When the Pd₃S(101) surface (Cmcm, #63) is calculated with r²SCAN, the surface energy is 1.1 J/m2.